DFT results

A neutral O atom on N's site in H-covered GaN(000-1) (H on three top atoms in four, 1.05 nm² cell) was studied in r2SCAN+rVV10 (remark: the polar slab has an unscreened field), where its mean length of the O atom's bonds to the host (in the top atomic layer (a covered site)) equals 2.07 Å, its ⟨d(O–host)⟩ for O in atomic layer 3 equals 2.03 angstrom and its mean length of the O atom's bonds to the host (in the fifth atomic layer) equals 2.03 Å.